Task: estimate the HSE06 on r2SCAN geometries result for InAs (F-43m) with Zn on 3.12% of the In sites (5.6×10²⁰ cm⁻³) (periodic array of neutral dopants, at the undoped r2SCAN+rVV10 lattice, no spin-orbit coupling) (remark: this method missed its lab check).
Answer: optical bandgap increase with EF lowered rigidly in the undoped host bands to give the same hole count 0.387 eV, rigid-band optical mass of the undoped host at the same hole density 0.450 m_0 and unscreened ħω_p (undoped host, rigid bands, same hole concentration) 1.30 eV

Task: estimate the RPBE//rev-vdW-DF2 result for the conversion of adsorbed CoHCl and adsorbed hydrogen into adsorbed CoCl and adsorbed H₂ on Al/Co-terminated CoAl(110) (remark: this method puts whole depositions too far uphill; the program warned about an electronic state).
Answer: reaction energy with each species adsorbed separately 0.86 eV